Relaxed structures from a DFT study of N on O's site near the interface of amorphous Al2O3 on amorphous In3GaZn2O8

They can include metastable forms and reference structures, such as a clean host or a free molecule. Learned potentials proposed many of the starting structures, and made any amorphous part.

A periodic cell (Al52Ga10In30NO157Zn20, charge +3, net moment 2 μB), relaxed in r2SCAN:
270
Lattice="11 0 0 0 11 0 0 0 26.1985" pbc="T T T"
O 0.309 10.059 0.23
O 7.542 9.388 0.263
In 8.248 3.344 0.379
In 2.568 3.796 0.553
Zn 6.798 0.138 0.667
Zn 3.502 0.407 0.714
O 5.588 7.131 0.65
O 9.199 5.046 0.921
Ga 5.785 5.241 1.031
In 9.411 9.072 1.024
In 0.022 6.035 1.075
In 3.497 7.431 1.088
O 6.012 3.12 1.184
O 1.326 7.707 1.2
O 3.896 5.216 1.37
Zn 10.995 2.63 1.601
O 3.25 9.735 1.689
O 3.262 2.142 1.849
O 9.161 2.19 1.899
Zn 1.341 9.667 1.946
O 0.917 4.267 2.227
O 9.647 7.34 2.343
O 5.917 0.084 2.384
O 0.86 0.916 2.499
Zn 8.544 5.567 2.66
O 6.626 5.678 2.746
O 8.959 10.327 2.694
In 5.301 2.051 2.825
O 3.882 7.304 3.154
Zn 4.149 5.249 3.347
Ga 10.403 0.217 3.393
Ga 2.345 1.638 3.407
In 4.291 9.525 3.481
Zn 8.75 2.664 3.701
O 0.294 9.526 3.716
Ga 10.16 7.957 4.001
In 7.315 10.612 4.016
O 3.692 0.555 4.123
O 4.826 3.627 4.104
O 9.401 4.475 4.085
O 7.051 1.779 4.228
O 6.108 8.965 4.206
In 0.605 4.566 4.296
In 6.626 6.964 4.511
Zn 2.485 7.16 4.557
O 9.972 1.363 4.729
O 2.656 5.245 4.672
O 0.497 6.867 4.653
O 1.704 2.674 4.783
O 8.619 7.795 4.993
O 3.134 8.863 5.237
Zn 1.334 9.571 5.4
In 6.198 3.126 5.622
O 7.032 5.096 5.684
Zn 3.712 0.542 6.101
O 7.882 10.446 6.106
O 5.384 6.977 6.196
In 3.057 4.069 6.274
O 0.103 4.672 6.349
In 9.027 4.75 6.253
Zn 1.119 1.71 6.363
O 4.422 2.361 6.495
In 9.105 1.054 6.6
O 1.895 10.926 6.632
O 8.049 2.882 6.745
Zn 0.099 6.706 6.673
O 10.947 8.93 6.674
In 4.29 8.434 7.027
In 8.755 8.605 7.044
N 2.588 6.715 7.105
Zn 6.002 5.609 7.351
O 4.636 10.454 7.41
O 9.277 6.558 7.47
O 10.861 1.04 7.709
O 1.999 2.923 7.692
O 4.312 4.662 7.997
O 1.669 6.755 7.975
Ga 0.531 10.22 8.01
In 6.526 10.797 8.164
O 7.035 8.703 8.261
O 8.316 0.767 8.532
In 3.963 2.561 8.64
O 5.916 1.794 8.856
In 7.718 2.89 8.947
O 6.885 4.923 8.938
O 9.533 3.977 9.049
O 9.903 9.481 8.998
In 0.387 3.038 9.114
O 4.014 8.209 9.102
Zn 8.703 5.758 9.19
O 1.594 9.809 9.514
Zn 2.225 7.673 9.836
In 3.831 10.169 9.803
O 3.159 1.102 9.863
In 4.81 5.225 10.037
In 9.255 0.198 10.3
In 6.728 8.364 10.323
O 5.953 10.365 10.265
O 1.823 3.817 10.379
Ga 10.198 8.259 10.404
O 10.81 1.507 10.47
O 8.613 7.23 10.474
Zn 1.429 0.494 10.632
O 4.578 3.26 10.673
O 0.562 7.105 10.678
Zn 5.883 1.632 10.901
O 7.898 1.823 10.919
O 3.193 6.334 10.986
O 5.994 6.537 11.116
Ga 2.957 2.842 11.576
O 9.803 9.628 11.649
In 1.38 5.378 11.823
O 3.612 9.51 11.918
In 9.073 2.836 12.249
Zn 7.994 6.342 12.165
O 2.083 1.344 12.268
In 4.446 7.464 12.266
O 10.713 4.039 12.378
O 6.236 8.659 12.536
O 7.824 4.534 12.595
O 5.215 1.268 12.667
O 2.86 4.165 12.841
Zn 5.394 10.385 12.762
O 10.015 1.282 13.347
Ga 9.887 9.007 13.381
O 8.642 7.604 13.502
Ga 0.848 1.437 13.599
In 2.422 9.439 13.639
O 0.58 8.394 13.761
O 0.842 5.707 13.957
O 3.41 7.532 13.984
Al 10.913 4.26 14.115
Ga 5.843 2.051 14.179
O 7.705 2.403 14.309
O 5.627 3.884 14.278
Al 7.438 4.246 14.299
Zn 3.792 4.495 14.389
In 7.066 8.511 14.565
O 6.234 10.425 14.632
O 1.322 10.953 14.551
O 0.87 2.903 14.702
O 9.339 9.924 14.888
O 9.374 4.514 14.967
Al 0.684 7.093 14.957
In 9.101 1.055 15.264
O 7.218 5.715 15.356
O 3.026 9.37 15.702
O 5.206 1.572 15.893
O 4 5.768 15.908
O 10.148 7.242 15.867
Al 3.6 7.63 15.851
O 5.571 7.683 15.921
Al 8.913 5.961 15.953
O 1.875 6.876 16.197
Al 6.056 0.041 16.262
O 2.952 3.524 16.255
Al 1.786 10.511 16.261
Al 5.713 5.852 16.404
Al 9.704 8.938 16.36
Al 1.174 2.646 16.474
O 8.014 8.45 16.624
O 10.34 2.063 16.681
Al 2.322 5.19 16.69
O 7.732 0.396 16.768
O 1.999 1.141 16.851
Al 4.485 2.864 16.93
O 0.247 9.704 16.922
O 0.585 4.313 17.026
O 5.683 4.17 17.213
Al 9.728 3.569 17.417
O 5.434 9.841 17.389
O 8.83 5.141 17.518
Al 6.476 8.272 17.488
O 7.984 2.864 17.812
O 3.804 7.744 17.852
O 6.558 6.405 17.965
Al 7.208 4.436 18.11
O 2.535 10.25 18.191
Al 7.837 1.21 18.338
Al 4.029 9.397 18.345
O 4.142 2.012 18.416
O 2.493 5.296 18.438
Al 2.478 1.125 18.679
Al 0.78 9.598 18.655
O 1.361 2.562 18.79
Al 2.659 6.955 18.941
Al 1.059 4.363 19.079
O 6.401 0.595 19.18
O 10.127 3.48 19.204
O 1.274 7.988 19.171
O 6.76 8.552 19.245
O 10.086 9.07 19.245
O 9.26 0.859 19.34
O 0.722 0.184 19.537
Al 10.819 1.832 19.517
O 10.982 5.734 19.478
Al 7.153 6.822 19.683
Al 4.989 1.542 19.93
O 7.436 4.729 19.866
Al 10.606 7.427 19.92
Al 9.367 5.037 19.976
O 8.86 6.807 20.04
O 4.464 9.362 20.14
Al 9.407 10.33 20.242
Al 6.314 9.995 20.293
O 3.279 0.879 20.377
O 3.379 6.779 20.536
O 5.816 2.84 20.925
O 1.813 4.286 20.866
O 5.877 6.401 20.868
O 7.908 10.2 21.075
O 0.375 1.874 21.256
Al 6.059 4.646 21.281
Al 4.764 7.771 21.281
Al 0.882 0.161 21.418
O 5.481 0.359 21.397
Al 3.719 10.487 21.469
Al 2.898 5.482 21.617
O 0.086 7.405 21.644
O 2.017 9.809 21.554
O 9.718 4.655 21.68
O 10.348 10.368 21.719
Al 1.358 3.048 22.031
O 6.1 8.781 21.98
Al 6.394 1.686 22.225
O 4.317 4.577 22.204
Al 1.653 8.119 22.382
Al 0.089 5.706 22.529
O 8.087 2.139 22.595
O 3.569 8.233 22.591
Al 7.522 9.51 22.648
O 7.11 4.766 22.801
O 1.854 6.273 22.79
Al 8.67 3.866 22.855
O 2.735 2.361 22.961
O 0.608 3.98 23.259
O 3.885 10.867 23.31
O 0.911 0.397 23.443
Al 10.423 9.973 23.416
Al 4.099 3.364 23.476
O 8.955 8.835 23.473
O 7.001 10.997 23.611
O 5.549 2.345 23.665
Al 2.552 0.835 23.863
O 0.713 8.785 23.873
O 10.022 5.84 23.956
Al 8.378 1.309 24.185
Al 6.524 5.674 24.224
O 4.994 6.405 24.151
Al 4.103 7.861 24.204
Al 5.337 10.748 24.314
Al 9.259 7.317 24.402
O 9.2 3.314 24.503
O 9.738 0.243 24.581
Al 10.903 3.929 24.839
O 7.561 7.016 24.831
O 5.346 9.052 24.825
O 3.985 3.371 25.261
Al 0.398 0.665 25.355
O 2.788 8.027 25.367
O 2.214 0.736 25.556
O 7.404 1.685 25.642
Al 5.644 2.579 25.576
O 6.545 4.505 25.568
Al 1.018 8.424 25.615
O 5.105 0.732 25.798
O 1.038 4.914 25.823
O 10.263 7.716 25.824
Al 6.526 8.128 25.78
O 0.213 2.386 25.862

A periodic cell (Al52Ga10In30NO157Zn20, charge +2, net moment 1 μB), relaxed in r2SCAN:
270
Lattice="11 0 0 0 11 0 0 0 26.1985" pbc="T T T"
O 0.289 10.05 0.24
O 7.518 9.429 0.282
In 8.225 3.399 0.377
In 2.551 3.821 0.587
Zn 6.786 0.194 0.676
Zn 3.516 0.407 0.729
O 5.558 7.147 0.658
O 9.129 5.119 0.929
Ga 5.756 5.257 1.053
In 10.975 6.038 1.068
In 3.47 7.448 1.091
In 9.385 9.089 1.051
O 5.963 3.176 1.195
O 1.293 7.694 1.188
O 3.87 5.233 1.415
Zn 10.997 2.585 1.629
O 3.232 9.736 1.697
O 3.243 2.148 1.861
O 9.145 2.245 1.861
Zn 1.325 9.649 1.963
O 0.903 4.264 2.22
O 5.875 0.184 2.364
O 9.613 7.363 2.36
O 0.842 0.88 2.528
Zn 8.505 5.59 2.688
O 8.961 10.346 2.736
O 6.583 5.682 2.774
In 5.258 2.147 2.864
O 3.804 7.319 3.158
Ga 2.336 1.591 3.411
Zn 4.123 5.329 3.412
Ga 10.425 0.156 3.497
In 4.252 9.521 3.511
Zn 8.784 2.69 3.684
O 0.318 9.474 3.738
Ga 10.121 7.96 4.027
O 6.143 8.941 3.982
In 7.246 10.688 3.983
O 3.705 0.566 4.145
O 7.037 1.903 4.129
O 9.428 4.514 4.079
O 4.742 3.692 4.246
In 0.631 4.579 4.299
In 6.628 7.005 4.536
Zn 2.408 7.248 4.559
O 9.977 1.414 4.715
O 1.744 2.706 4.745
O 0.436 6.844 4.681
O 2.62 5.351 4.803
O 8.597 7.836 5.041
O 3.115 8.915 5.241
Zn 1.258 9.531 5.544
In 6.279 3.063 5.691
O 7.026 5.086 5.675
Zn 3.691 0.456 6.141
In 3.243 3.924 6.115
O 7.559 10.65 6.071
In 9.011 4.737 6.232
O 5.395 7.035 6.215
Zn 1.115 1.819 6.368
O 0.094 4.545 6.377
O 4.523 2.233 6.503
O 10.403 9.891 6.454
O 1.844 0.01 6.627
In 9.201 0.87 6.588
O 8.157 2.836 6.735
Zn 0.213 6.431 6.74
In 8.809 8.622 7.086
O 1.196 8.018 7.184
In 4.236 8.38 7.162
Zn 6.011 5.62 7.33
O 9.361 6.543 7.455
O 4.53 10.41 7.549
O 2.11 2.973 7.647
O 10.903 1.286 7.811
N 2.328 7.599 7.808
O 4.342 4.694 7.939
Ga 0.524 10.393 8.031
In 6.506 10.839 8.093
O 7.112 8.769 8.234
O 8.379 0.683 8.522
In 4.002 2.591 8.643
O 5.982 1.841 8.773
In 7.816 2.844 8.921
O 6.943 4.923 8.896
O 10.039 9.425 9.005
In 0.429 3.001 9.109
O 9.573 3.979 9.218
Zn 8.747 5.76 9.204
O 4.481 8.181 9.386
O 1.656 9.979 9.482
Zn 2.296 7.33 9.709
In 3.829 10.174 9.827
O 3.24 1.185 9.986
In 4.963 5.199 10.036
In 6.598 8.365 10.237
In 9.261 0.132 10.316
O 5.979 10.477 10.26
O 1.875 3.742 10.376
O 8.618 7.255 10.442
Ga 10.259 8.199 10.409
O 10.765 1.521 10.561
Zn 1.426 0.522 10.679
O 4.685 3.261 10.657
O 0.611 7.009 10.661
Zn 5.931 1.564 10.86
O 7.925 1.789 10.905
O 3.257 6.234 10.979
O 6.074 6.484 11.213
Ga 3.062 2.73 11.54
O 9.889 9.591 11.651
In 1.453 5.284 11.852
O 3.608 9.536 11.938
In 9.213 2.839 12.094
Zn 7.963 6.334 12.119
In 4.445 7.491 12.209
O 2.099 1.3 12.315
O 10.795 4.047 12.43
O 6.222 8.693 12.494
O 7.958 4.507 12.61
O 5.203 1.301 12.661
Zn 5.387 10.416 12.746
O 2.913 4.054 12.828
O 10.024 1.323 13.36
Ga 9.896 8.969 13.379
O 8.634 7.584 13.492
Ga 0.858 1.425 13.625
In 2.411 9.431 13.631
O 0.589 8.347 13.757
O 0.938 5.649 14.036
O 3.428 7.528 13.958
Ga 5.852 2.072 14.169
O 5.665 3.911 14.25
Al 10.949 4.235 14.173
Al 7.494 4.216 14.288
Zn 3.827 4.504 14.349
O 7.696 2.391 14.381
In 7.058 8.511 14.521
O 6.24 10.424 14.621
O 1.288 10.917 14.564
O 0.893 2.87 14.746
O 9.35 9.917 14.871
Al 0.713 7.071 14.972
O 9.425 4.484 15.06
In 9.113 1.06 15.256
O 7.25 5.69 15.357
O 3.041 9.367 15.696
Al 3.62 7.629 15.824
O 5.208 1.575 15.887
O 4.012 5.761 15.88
O 10.17 7.236 15.868
O 5.585 7.675 15.899
Al 8.922 5.972 15.977
Al 6.068 0.047 16.244
O 1.903 6.895 16.221
O 2.961 3.521 16.278
Al 9.712 8.935 16.34
Al 1.792 10.497 16.255
Al 5.729 5.842 16.375
Al 1.197 2.636 16.516
O 8.027 8.428 16.609
O 10.354 2.046 16.715
Al 2.342 5.191 16.675
O 7.744 0.386 16.767
O 2.026 1.122 16.849
Al 4.493 2.86 16.928
O 0.252 9.698 16.921
O 0.595 4.323 17.027
O 5.684 4.172 17.21
Al 9.732 3.587 17.371
O 5.447 9.844 17.374
Al 6.485 8.271 17.468
O 8.838 5.164 17.555
O 7.987 2.876 17.796
O 3.832 7.742 17.852
O 6.556 6.409 17.953
Al 7.207 4.444 18.105
O 2.546 10.242 18.2
Al 7.844 1.222 18.322
Al 4.045 9.397 18.331
O 4.153 2.013 18.419
O 2.502 5.301 18.43
Al 0.784 9.602 18.649
Al 2.491 1.121 18.673
O 1.373 2.566 18.755
Al 2.664 6.962 18.923
Al 1.054 4.374 19.051
O 6.408 0.611 19.175
O 10.139 3.492 19.173
O 1.276 7.993 19.162
O 6.76 8.562 19.233
O 10.089 9.083 19.246
O 9.258 0.87 19.337
O 0.727 0.195 19.519
Al 10.82 1.842 19.481
O 10.988 5.748 19.466
Al 7.148 6.83 19.671
Al 4.998 1.559 19.934
O 7.425 4.741 19.862
Al 9.367 5.043 19.935
Al 10.604 7.438 19.904
O 8.858 6.815 20.023
O 4.47 9.38 20.137
Al 9.402 10.342 20.235
Al 6.314 10.013 20.275
O 3.278 0.897 20.381
O 3.37 6.796 20.532
O 5.814 2.862 20.933
O 1.807 4.293 20.854
O 5.874 6.421 20.865
O 7.902 10.209 21.069
O 0.377 1.888 21.23
Al 6.062 4.666 21.284
Al 4.755 7.786 21.28
Al 0.88 0.177 21.397
O 5.488 0.384 21.394
Al 3.72 10.505 21.462
O 9.723 4.653 21.64
Al 2.88 5.497 21.607
O 0.074 7.435 21.628
O 2.014 9.828 21.55
O 10.344 10.393 21.71
Al 1.337 3.068 22.021
O 6.084 8.8 21.992
Al 6.394 1.718 22.24
O 4.302 4.598 22.205
Al 1.637 8.135 22.374
Al 0.049 5.734 22.507
O 8.079 2.201 22.628
O 3.552 8.242 22.59
Al 7.501 9.546 22.647
O 7.107 4.809 22.811
O 1.822 6.281 22.779
Al 8.695 3.949 22.888
O 2.708 2.384 22.975
O 0.574 3.991 23.256
O 3.883 10.889 23.297
O 0.898 0.41 23.443
Al 10.41 10.001 23.408
Al 4.073 3.393 23.48
O 8.932 8.88 23.472
O 6.987 0.037 23.608
O 5.525 2.38 23.669
Al 2.543 0.842 23.86
O 9.899 5.88 23.86
O 0.691 8.8 23.869
Al 8.38 1.356 24.2
Al 6.501 5.71 24.23
O 4.963 6.424 24.154
Al 4.083 7.885 24.207
Al 5.325 10.777 24.316
Al 9.212 7.356 24.392
O 9.225 3.325 24.534
O 9.731 0.268 24.587
O 7.52 7.065 24.843
O 5.319 9.083 24.839
Al 10.949 3.832 24.858
O 3.952 3.401 25.27
Al 0.409 0.629 25.366
O 2.762 8.036 25.365
O 2.225 0.677 25.551
O 7.383 1.732 25.645
Al 5.619 2.617 25.578
O 6.521 4.532 25.565
Al 0.987 8.426 25.613
O 5.091 0.768 25.791
O 0.998 4.906 25.822
O 10.227 7.724 25.817
Al 6.497 8.167 25.808
O 0.265 2.346 25.883

A periodic cell (Al52Ga10In30NO157Zn20, charge +1), relaxed in r2SCAN:
270
Lattice="11 0 0 0 11 0 0 0 26.1985" pbc="T T T"
O 0.271 10.017 0.233
O 7.523 9.447 0.27
In 8.222 3.409 0.395
In 2.563 3.824 0.643
O 5.55 7.158 0.645
Zn 6.81 0.224 0.661
Zn 3.55 0.371 0.73
O 9.082 5.144 0.942
Ga 5.754 5.27 1.049
In 10.953 6.005 1.075
In 3.45 7.423 1.079
In 9.376 9.072 1.063
O 5.97 3.19 1.175
O 1.267 7.664 1.169
O 3.889 5.224 1.454
Zn 0.038 2.492 1.632
O 3.238 9.708 1.7
O 9.177 2.227 1.824
O 3.253 2.099 1.88
Zn 1.329 9.631 1.965
O 0.908 4.195 2.187
O 5.864 0.212 2.329
O 9.572 7.359 2.348
O 0.844 0.79 2.55
Zn 8.47 5.582 2.715
O 8.937 10.351 2.745
O 6.544 5.681 2.792
In 5.269 2.18 2.85
O 3.806 7.326 3.123
Ga 2.363 1.476 3.424
Zn 4.279 5.389 3.517
In 4.279 9.443 3.522
Ga 10.411 0.097 3.552
Zn 8.865 2.696 3.658
O 0.292 9.408 3.728
O 7.085 2.009 4.016
Ga 10.163 7.845 4.027
O 6.213 8.957 4.007
In 7.208 10.78 3.96
O 9.466 4.518 4.058
O 3.713 0.453 4.172
O 4.801 3.656 4.304
In 0.676 4.536 4.283
O 0.492 6.72 4.54
Zn 2.383 7.157 4.485
In 6.682 7.018 4.606
O 9.979 1.399 4.73
O 1.766 2.618 4.727
O 2.652 5.254 4.758
O 8.709 7.619 5.136
O 3.049 8.844 5.208
Zn 1.22 9.505 5.509
In 6.368 2.989 5.72
O 7.09 5.1 5.736
O 5.058 6.758 5.838
O 7.254 0.08 6.024
In 3.309 3.762 6.012
Zn 3.727 0.265 6.191
In 9.082 4.806 6.206
Zn 1.076 1.774 6.371
O 0.128 4.372 6.369
O 10.254 9.98 6.37
O 4.611 2.028 6.49
In 9.159 0.829 6.616
O 1.842 10.977 6.619
O 8.236 2.856 6.787
In 3.931 8.007 7.038
Zn 0.712 5.993 7.172
In 9.222 8.349 7.173
O 0.914 8.395 7.202
Zn 5.927 5.667 7.305
O 2.121 2.902 7.624
O 9.69 6.326 7.648
O 4.443 10.037 7.613
N 1.911 7.394 7.718
O 4.374 4.487 7.781
O 10.906 1.185 7.857
O 7.349 8.65 7.942
Ga 0.603 10.236 8.007
In 6.494 10.627 8.002
O 8.308 0.606 8.544
In 4.029 2.507 8.575
O 5.032 7.084 8.655
O 6.988 4.797 8.846
In 7.731 2.749 8.908
O 5.902 1.592 8.954
In 0.452 2.871 9.112
O 10.082 9.393 9.058
Zn 8.793 5.533 9.266
O 9.554 3.751 9.591
O 1.747 9.808 9.563
Zn 1.945 7.621 9.678
In 6.618 7.941 9.785
In 3.861 10.229 9.784
O 3.145 1.172 9.911
In 4.712 5.328 9.866
O 5.906 9.905 10.072
In 9.23 0.117 10.321
O 1.785 3.867 10.339
O 8.535 7.122 10.412
Ga 10.08 8.171 10.477
O 10.815 1.403 10.605
O 4.581 3.361 10.58
Zn 1.473 0.44 10.734
O 3.123 6.535 10.84
O 0.44 7.03 10.768
O 7.895 1.761 10.958
Zn 5.906 1.869 10.964
O 5.983 6.412 11.213
Ga 2.955 2.896 11.483
O 9.731 9.562 11.69
In 9.301 2.952 11.891
In 1.402 5.434 11.859
O 3.619 9.532 11.872
Zn 7.81 6.36 12.186
In 4.453 7.465 12.238
O 2.128 1.426 12.296
O 10.838 4.104 12.474
O 5.263 1.211 12.629
O 2.958 4.274 12.724
O 7.985 4.511 12.666
O 6.164 8.592 12.707
Zn 5.473 10.341 12.662
O 10.026 1.448 13.348
Ga 9.871 8.931 13.41
Ga 0.857 1.475 13.596
O 8.628 7.538 13.556
In 2.429 9.432 13.599
O 0.585 8.37 13.779
O 3.377 7.534 13.955
O 0.938 5.679 14.091
Ga 5.865 1.912 14.21
O 5.58 3.777 14.198
Al 10.975 4.245 14.217
Al 7.357 4.147 14.262
Zn 3.778 4.437 14.37
O 7.657 2.382 14.485
O 1.327 10.952 14.508
In 7.074 8.582 14.581
O 6.314 10.554 14.642
O 0.979 2.9 14.739
O 9.351 9.93 14.881
Al 0.717 7.105 15.014
In 9.135 1.088 15.238
O 9.542 4.437 15.261
O 7.241 5.608 15.363
O 3.061 9.393 15.676
Al 3.624 7.648 15.815
O 4.017 5.781 15.859
O 10.165 7.263 15.9
O 5.591 7.684 15.91
O 5.207 1.559 15.952
Al 8.915 5.981 15.979
Al 1.813 10.529 16.212
Al 6.124 0.071 16.304
O 3.001 3.543 16.259
O 1.917 6.934 16.256
Al 5.723 5.857 16.384
Al 9.713 8.966 16.368
Al 1.232 2.65 16.517
O 8.022 8.449 16.625
O 10.402 2.061 16.698
Al 2.364 5.216 16.673
O 7.809 0.385 16.801
O 2.069 1.138 16.83
Al 4.512 2.875 16.942
O 0.278 9.731 16.893
O 0.66 4.351 17.017
Al 9.755 3.654 17.239
O 5.685 4.194 17.217
O 5.466 9.85 17.384
Al 6.478 8.272 17.485
O 8.845 5.226 17.596
O 8.008 2.914 17.747
O 3.849 7.762 17.857
O 6.553 6.428 17.953
Al 7.221 4.466 18.095
O 2.568 10.268 18.197
Al 7.874 1.274 18.32
Al 4.056 9.415 18.333
O 4.16 2.052 18.44
O 2.536 5.318 18.431
Al 0.807 9.636 18.624
Al 2.513 1.14 18.669
O 1.402 2.586 18.729
Al 2.668 6.983 18.916
Al 1.061 4.396 19.016
O 10.172 3.529 19.091
O 1.288 8.03 19.148
O 6.423 0.653 19.153
O 6.763 8.572 19.244
O 10.093 9.118 19.198
O 9.273 0.916 19.343
Al 10.833 1.882 19.442
O 0.015 5.79 19.426
O 0.738 0.223 19.495
Al 7.157 6.837 19.676
Al 5.016 1.592 19.944
O 7.424 4.769 19.851
Al 9.387 5.066 19.856
Al 10.611 7.469 19.873
O 8.872 6.841 19.999
O 4.48 9.406 20.135
Al 9.415 10.371 20.21
Al 6.324 10.044 20.261
O 3.284 0.924 20.386
O 3.368 6.824 20.532
O 1.8 4.317 20.846
O 5.833 2.889 20.941
O 5.876 6.442 20.87
O 7.915 10.231 21.047
O 0.387 1.911 21.2
Al 6.08 4.686 21.288
Al 4.761 7.809 21.282
Al 0.893 0.202 21.375
O 5.51 0.417 21.377
O 2.024 9.847 21.532
Al 3.731 10.532 21.452
O 9.755 4.657 21.56
Al 2.877 5.517 21.6
O 0.075 7.469 21.599
O 10.359 10.406 21.683
Al 1.326 3.093 22.012
O 6.085 8.832 21.993
O 4.294 4.616 22.204
Al 6.428 1.749 22.257
Al 0.028 5.756 22.45
Al 1.637 8.157 22.357
O 8.101 2.285 22.644
O 3.547 8.258 22.589
Al 7.503 9.588 22.632
O 7.119 4.857 22.808
O 1.797 6.295 22.762
Al 8.763 4.09 22.922
O 2.69 2.412 22.989
O 0.54 4.006 23.248
O 3.899 10.917 23.272
O 0.911 0.422 23.418
Al 10.407 10.015 23.382
Al 4.062 3.418 23.488
O 8.926 8.903 23.451
O 6.987 0.083 23.576
O 5.519 2.414 23.665
O 9.751 5.872 23.721
Al 2.552 0.85 23.852
O 0.685 8.812 23.855
O 4.943 6.439 24.144
Al 8.441 1.447 24.199
Al 6.485 5.736 24.226
Al 4.075 7.905 24.208
Al 5.337 10.802 24.3
Al 9.178 7.366 24.357
O 9.746 0.286 24.564
O 9.268 3.328 24.562
O 7.495 7.096 24.832
O 5.309 9.108 24.835
Al 0.012 3.746 24.873
O 3.937 3.408 25.281
Al 0.434 0.575 25.357
O 2.745 8.026 25.356
O 2.25 0.587 25.535
O 7.395 1.756 25.627
Al 5.621 2.638 25.566
O 6.516 4.551 25.551
Al 0.966 8.402 25.601
O 5.102 0.787 25.774
O 0.988 4.884 25.818
O 10.213 7.689 25.776
Al 6.486 8.194 25.809
O 0.334 2.286 25.88
